Q: What does GGA-PBE give for the rhombohedral CGeSi₂ (11-20) surface (R3m) (3.6 Å thick film)?
A: The E_vac − E_VBM is 5.01 eV.

Task: estimate the HSE06@PBE result for a 2D form of monoclinic ordered GeSb₂Se₀.₅Te₃.₅ (Cm) (1 layer thick) (remark: doubtful).
Answer: E_vac − E_VBM 4.66 eV

Task: estimate the vdW-DF-C09 result for the orthorhombic HfO₄Sn (010) surface (Pnc2) (7.3 Å thick film).
Answer: E_vac − E_VBM 7.61 eV

Task: estimate the HSE06@PBE result for the orthorhombic AlIn₂N₃ (010) surface (Imm2) (20.3 Å thick film).
Answer: E_vac − E_VBM 5.90 eV

Q: What does GGA-PBE give for a 2D form of triclinic ClRe₃S₄ (P-1) (number of layers: 2)?
A: The E_vac − E_VBM is 6.60 eV.

Task: estimate the PW91 result for a (010) surface slab of ordered Sn₀.₅Si₀.₅O₂ (film thickness ca. 9 Å, Miller indices {100} referred to the underlying tetragonal lattice).
Answer: E_vac − E_VBM 7.87 eV

Task: estimate the GGA-PBE result for the rock-salt tin telluride (001) surface (9.6 Å thick film).
Answer: E_vac − E_VBM 4.19 eV

Q: What does HSE06@PBE give for the orthorhombic cesium peroxide (010) surface (Immm) (9.5 Å thick film)?
A: The E_vac − E_VBM is 3.60 eV.

Task: estimate the HSE06@PBE result for the rock-salt cesium iodide (110) surface (16.7 Å thick film).
Answer: E_vac − E_VBM 5.81 eV
In experiments on CsI (Pm-3m), the ionisation energy is 6.4 eV (photoemission threshold).

Task: estimate the rev-vdW-DF2 result for a 2D form of orthorhombic BrGe₂P (Pmn2₁) (number of layers: 2).
Answer: E_vac − E_VBM 5.67 eV

Task: estimate the GGA-PBEsol result for the double perovskite La₂LiO₆Ta (010) surface (5.8 Å thick film).
Answer: E_vac − E_VBM 5.19 eV

Q: What does r2SCAN+D4 give for the tetragonal ordered Zn₀.₅Cd₀.₅O (110) surface (P4/mmm) (9.0 Å thick film)?
A: The E_vac − E_VBM is 4.65 eV.